{"compound": "rhombohedral Sc2RuCo3", "space_group": "R-3m", "method": "DFT-PBEsol", "remark": "doubtful: two programs disagree under PBEsol", "total magnetic moment per atom [μ_B/atom]": 0.27}
{"compound": "tetragonal Pt5Au", "space_group": "P4/mmm", "system": "(001) in-plane biaxial strain of +2.4%", "method": "DFT-PBEsol", "remark": "without LO-TO splitting", "ω_max(Γ) [cm-1]": 190}
{"compound": "trigonal Ba3Fe2PbO9", "space_group": "P-3m1", "method": "PBEsol+SOC", "remark": "not the ground state", "total magnetic moment per atom [μ_B/atom]": 0.52}
{"compound": "tetragonal Hf2ZrIn", "space_group": "P4/mmm", "method": "DFT-PBEsol", "compression modulus [GPa]": 106}
{"compound": "hexagonal ordered Sn0.5Si0.5O2", "space_group": "P63", "method": "DFT-r2SCAN", "electron band mass [mₑ]": 0.58}
{"compound": "monoclinic LiBeN", "space_group": "P21/c", "method": "DFT-HSE06", "calculated direct gap E_g,dir [eV]": 4.192}
{"compound": "tetragonal Ag2WTe4", "space_group": "I-42m", "method": "BEEF-vdW", "electron band mass [mₑ]": 0.84}
{"compound": "tetragonal MnGaGe", "space_group": "P4/nmm", "system": "-3.6% biaxial strain in (100), no Poisson relaxation", "method": "PBEsol+DMFT", "calculated band-gap energy [eV]": 0.00}